First-principles data

compound	space group	case	functional	remark	result
amorphous In-Ga-Zn oxide (In:Ga:Zn = 2:1:1)	-	O atom (bonded to 1 In and 2 Ga; 3.71 Å from the defect) at an O vacancy holding two H (charge 0; as two H on metals; the missing O was bonded to 1 In, 2 Ga and 1 Zn; nearest metals Ga at 1.7 Å, Zn at 1.8 Å, In at 2.2 Å, Ga at 3.1 Å and In at 3.7 Å)	LAK on r2SCAN geometries	such values missed their lab check; a learned potential made the glass	¹⁷O quadrupole coupling constant (C_Q) -4.23 MHz
initially bare rutile GeO2(110), after replacing 5.6 O per nm² by 2 F each	-	removal of one surface atom as GeF4(g), 1.07 nm² cell	rev-vdW-DF2//r2SCAN+rVV10	not checked against measurements; an upper bound; sensitive to the slab's thickness	removal energy at the easiest site found, with any ligands taken from the surface 3.33 eV
a-HfO₂ (6.7 OH/nm²)	-	band of the O-H stretch of OH bonded to two Hf (2 modes per cell) at the reacting site after the step O-H* + O-HfCl3* → (O)2HfCl2* + HCl (earlier: HfCl4 binds at O-H and loses Cl as HCl), 1.2 nm² cell	DFT-PBEsol	such values missed their lab check in r2SCAN+rVV10; one small patch, and a learned potential made the glass; the product may have lower forms	intensity-weighted average harmonic wavenumber 3681 cm⁻¹
buckled-dimer Si₀.₅Ge₀.₅(100)p(2×2) surface without adsorbates	-	surface Si atom (bonded to 3 Ge, and to N of the adsorbate; 0.4 Å below the adsorbate-free surface's top heavy atom) beside reacted HfCp(NMe2)3 (split into C9H17HfN2 (on Ge) and C2H6N (on Si)), coverage 0.82 per nm²	r2SCAN on r2SCAN+rVV10 geometries	one random arrangement of the alloy; other products may be lower	ground-state Bader charge of Si 1.11 e; atoms-in-molecules (AIM) charge on Si with the core vacancy present and its charge counted 0.37 e
amorphous indium-zinc oxide (1:3 In:Zn)	-	O atom (bonded to 1 In and 3 Zn; 3.53 Å from the defect) at an O vacancy (charge 0; the missing O was bonded to 1 In and 3 Zn; nearest metals Zn at 1.5 Å, Zn at 1.5 Å, In at 2.1 Å, Zn at 2.5 Å and Zn at 3.0 Å)	DFT-r2SCAN	not checked against measurements; a learned potential made the glass; it may ionize in a larger cell; with the core hole its sign may differ	initial-state O 1s binding energy relative to the average for oxygen in the defect-free film 0.28 eV; ΔEB(O 1s, initial state) with respect to the same site in the defect-free cell -0.01 eV
Pt migration along the hcp Ru (101̄2)[12̄10] symmetric tilt GB	-	-	RPBE	the same calculation in r2SCAN missed its lab check	solute segregation energy from the preferred site in bulk ruthenium (negative for binding) -0.17 eV
OH adsorbed on Ir(211) precovered with 14.6 F per nm²	-	1.09 nm² cell	r2SCAN+rVV10//rev-vdW-DF2	the same calculation in rev-vdW-DF2 missed its lab check on clean surfaces; the layer rearranges into a higher form than its reference, and a lower one may exist; the layer has a lower arrangement that the search missed	formation energy relative to H₂O(g) and H₂(g) 0.07 eV; adsorption energy relative to that on the clean surface (positive = destabilized) 0.89 eV
alpha-TeO2	P41212	vanadium (V, which isn't a vacancy) on Te's site	DFT-HSE06	less sure for a partly filled d or f shell; the host's gap may be too narrow; this method missed its lab check	ε(0/+) − Ev 1.87 eV; Ec − ε(0/+) 2.32 eV; ε(-/0) − Ev 2.31 eV; Ec − ε(-/0) 1.89 eV; ε(3-/-) − Ev 3.11 eV; Ec − ε(3-/-) 1.09 eV
Sb-substituted ZnTe (F-43m, 3.12% Sb occupancy on the Te site, 5.6×10²⁰ cm⁻³)	-	periodic array of neutral dopants, at the undoped r2SCAN+rVV10 lattice, no spin-orbit coupling	LAK on r2SCAN geometries	not checked against measurements	free-hole count per dopant 1
HfZrO4	Pc	N on O's site next to Si on Hf's site, polar orthorhombic phase, Hf and Zr in alternate (001) planes, charge +2, at a 4-fold site of O, C1 symmetry, local vibrational mode: the 4th highest of 4	DFT-r2SCAN	-	squared amplitude of the normalised mass-weighted eigenvector on one O atom at a distance of 1.66 Å from the defect Si 0.29; squared amplitude of the normalised mass-weighted eigenvector on one O atom at a distance of 1.64 Å from the defect Si 0.28; squared amplitude of the normalised mass-weighted eigenvector on one O atom at a distance of 1.65 Å from the defect Si 0.17; fraction of the mode's kinetic energy localized on the defect's Si atom 0.15; fraction of the mode's kinetic energy localized on the defect's N atom 0.03
the gas-phase dissociative ionization e⁻ + InMe2(dmp) → InMe2 + dmp⁺ (rearranged) + 2 e⁻	-	dmp: 3-dimethylaminopropyl	CCSD(T)//ωB97X-D3(BJ)	not checked against measurements	thermodynamic threshold (T = 0 K) 8.29 eV
amorphous In-Ga-Zn-O (In:Ga:Zn = 1:4:1)	-	metal with a share of the trapped electrons at interstitial H (charge -1; with two electrons trapped on metals)	DFT-r2SCAN	such values missed their lab check, which had only other elements; a learned potential made the glass; some sites may ionize in a larger cell; some sites aren't minima in HSE06; most sites include a lasting rearrangement of the glass; most sites are probably less stable than at charge +1	mean magnitude of the ¹¹⁵In quadrupolar coupling constant C_Q over 33 sites where that atom is In 304 MHz; ¹¹⁵In nuclear quadrupole coupling constant C_Q (absolute value, minimum over 33 indium sites) 134 MHz; unsigned quadrupolar coupling C_Q of the ¹¹⁵In nucleus, greatest value among 33 sites where the species is In 496 MHz; SD (1σ) of abs(C_Q) for ¹¹⁵In over 33 In sites 82 MHz; ¹¹⁵In C_Q magnitude (mean of the 9 sites with 3 O neighbors) 356 MHz; ¹¹⁵In C_Q magnitude (mean of the 16 sites with 4 O neighbors) 301 MHz
α-cristobalite SiO₂(101) surface with 4.9 single silanol groups per nm²	-	band of the Hf-O stretch of OH bonded to Hf (the highest in wavenumber of 3 such; one mode per cell) at the reacting site before the step Hf-O-H* + AlMe3 → Hf-O-AlMe2* + CH4 (earlier: HfCl4 binds at O-H and loses Cl as HCl, then H2O replaces the grafted group's Cl with OH, releasing HCl (three times)), 1.6 nm² cell	DFT-PBEsol	such values missed their lab check in r2SCAN+rVV10; less sure, as it couples to atoms that were held	ω_harm 700 cm⁻¹
HBr adsorbed on Si-terminated NbSi2(10-12) precovered with 6.5 Br per nm²	-	1.53 nm² cell	optB88-vdW//rev-vdW-DF2	the same calculation in rev-vdW-DF2 missed its lab check on clean surfaces; the surface itself rearranges	ΔE_ads (negative for stable adsorption) -0.32 eV; adsorption energy relative to that on the clean surface (positive = destabilized) -0.02 eV
Ti(N(CH3)2)2Cl2 adsorbed on Al-terminated γ-TiAl(110) precovered with 7.3 CH3 per nm²	-	1.37 nm² cell	r2SCAN+rVV10//rev-vdW-DF2	the slab's lower magnetic state isn't used; a rough estimate, and no saddle; the path's top lies elsewhere	ΔE_pen of the molecule through the layer, relative to the free gas-phase molecule 0.88 eV
wurtzite AlN	-	nearest-neighbor Ti_Al–Mg_Al pair, in its lowest form at each charge	HSEsol	not checked against measurements	lowest of the three principal elastic dipole components, charge -1, Fermi level pinned to the VBM (positive = lattice dilation) 1.3 eV; intermediate principal component of the defect elastic dipole in charge state -1, Fermi energy at the valence-band maximum, positive for a defect that expands the host 18.7 eV; largest elastic dipole eigenvalue at charge -1, Fermi energy at the valence-band maximum (positive if the lattice expands) 19.6 eV
bare Pt(111) surface	-	O atom (bonded to O, and to 2 Pt of the surface) of intact adsorbed O2, coverage 0.94 per nm²	r2SCAN on r2SCAN+rVV10 geometries	-	ground-state Bader charge of O -0.36 e; atoms-in-molecules (AIM) charge on O with the core vacancy present and its charge counted -0.32 e; number of electrons gained by the adsorbate on core-hole formation from Bader analysis, which overestimates the charge transfer 0.89
antipolar Pbca-HfO₂ with 9.38% of the host cations replaced by gallium and 9.38% by phosphorus	-	stress-free, one quasi-random Hf26Ga3P3O64 cell	HSE06 on r2SCAN+rVV10 geometries	not checked against measurements	theoretical VBM–CBM gap (counting any defect levels) 5.22 eV
gas-phase dissociation PdCp2⁺ → PdCp⁺ + Cp	-	-	ωB97M-V//ωB97X-D3(BJ)	not checked against measurements; a structure keeps a stray imaginary mode	fragmentation energy at 0 K 3.27 eV
lone H ad-atom on Mo(100)	-	-	DFT-PBEsol	the same calculation in r2SCAN+rVV10 missed its lab check on barriers; the search for paths was incomplete; a saddle lies slightly off the traced path	hopping barrier along the easiest diffusion direction 0.192 eV; adatom migration barrier for hopping in the second most favourable direction 0.204 eV
vacant Si site near the boundary between Si₃N₄ and a Si(001) substrate	-	9.3 Å into the Si from interface 1, at a site bonded to 4 Si	HISS	one site in one model; a nearby site is lower; a lower state of another sort isn't counted; the defect moves or rebonds away from this site; the same calculation in HSE06 missed its lab check	effective correlation energy U_eff at charge state 0 0.14 eV
monoclinic Ga₂O₃	-	nearest-neighbor Oᵢ–Sn_Ga pair, charge 0, spin 1/2, on the Ga site with 6 O at a mean 2.00 Å, about C1 symmetry, nucleus: O with 3 Ga at 1.84 to 1.93 Å, 2.15 Å from the atom with the most spin	DD-PBE0 on HSE06 geometries	this charge is never the stable one	¹⁷O A_iso -57.5 MHz; ¹⁷O dipolar hyperfine coupling T (A∥ = a_iso + 2T) -29.1 MHz; ¹⁷O NQCC 4.05 MHz; N↑ − N↓ in the atom's Voronoi cell 0.161 electrons
reaction hfac* → CF2C(O)CHC(CF3)O* + F* on Al/Cu-terminated η2-CuAl(001) (axes b < c < a)	-	hfac: hexafluoroacetylacetonate	harmonic transition-state theory on optB88-vdW//rev-vdW-DF2	the same calculation in rev-vdW-DF2 missed its lab check on barriers	log10 k_fwd (s⁻¹) at 200 °C 12.7; log10 k_fwd (s⁻¹) at 300 °C 12.7; log10 k_fwd (s⁻¹) at 400 °C 12.7; log10 of the backward rate constant in site⁻¹ s⁻¹ at 300 °C and unit coverages -5.4
cubic SrTiO3	Pm-3m	Cd on Sr's site	DD-RSH-CAM	-	lower end of the stable charge-state range 0.00 e
gas-phase reaction Si(CH3)2(N(CH3)2)2 + SiH3NHSiH3 → Si(CH3)2(N(CH3)2)(N(SiH3)2) + HN(CH3)2	-	second reactant: a molecular model of an imide bridge; surface modeled: silicon nitride	ωB97X-D3(BJ)	-	ΔrS(298 K, 1 bar) -11.6 J/(mol K)
amorphous MgSiO3	-	reaction Si-O + H2 → Si-H + H-O of one molecule with one Si-O bond, at one 1.56 Å bond picked for a low transition state, with the attacked Si bonded to 4 O, and the leaving O to 1 Si and 1 Mg at an angle of 144° to the bond	rev-vdW-DF2 on r2SCAN+rVV10 geometries	barely checked against measurements; a learned potential made the glass; probably about 0.2 eV too low, to judge by coupled cluster on molecules; the search is unsure in glasses with a metal; the attacked bond doesn't fully break	TS energy (relative to the isolated molecule and bare glass) 1.63 eV
diamond cubic Si	Fd3̄m	nearest-neighbor Siᵢ–As_Si pair, net spin 1 μB at charge +2 and 0 μB at charge +1, in a metastable form at charge +1	r2SCAN + one-dimensional multiphonon theory with HSE06 coupling	one charge is never the lowest (negative U); it has rearranged away from the named sites; the pair isn't bound at some charges; such values missed their lab check badly, and real capture can be far faster	hole capture cross section by direct multiphonon emission at room temperature for the defect in charge state +1 2.1e-17 cm²
gaseous Mg(OiPr)2	-	name: diisopropoxomagnesium	ωB97M-V//ωB97X-D3(BJ)	-	Mg(3s) character of the attached electron's orbital at the anion's equilibrium geometry 62 %; O(2s) character of the attached electron's orbital at the anion's equilibrium geometry 5 %; fraction of the relaxed anion's excess-electron orbital outside the occupied free-atom shells 29 %; √⟨r²⟩ of the excess-electron orbital at the anion's equilibrium structure 2.4 angstrom
gaseous NiHBrCl2	-	-	PW6B95-D3(BJ)//ωB97X-D3(BJ)	spin-contaminated; a species has a lower, rearranged form	singlet–triplet energy difference (triplet minus singlet) 0.9 kJ mol⁻¹
gaseous Si(allyl)(OMe)3⁺	-	doublet, cation of: (allyl)trimethoxysilane	ωB97X-D3(BJ)	-	zero-point energy 5.439 eV
subsurface interstitial Si under the N-terminated ε-TaN(101̄1) surface	-	1.2 Si atoms/nm², most stable site 2.15 to 4.3 Å deep	rev-vdW-DF2	a host atom moved far off its site; metastable, as a structure with a displaced host atom lies over 1 eV lower	Δz of Si from the topmost clean-surface atoms (positive outward) -4.19 angstrom; nearest Si–N separation 1.72 angstrom; nearest Si–Ta separation 2.31 angstrom; Bader effective charge of Si 0.48 e
gaseous mmp	-	name: 1-methoxy-2-methyl-2-propoxyl radical	binary-encounter-Bethe (BEB) theory on G0W0 levels//ωB97X-D3(BJ)	this method missed its lab check	maximum total electron ionization cross section σ_max 17.3 Å²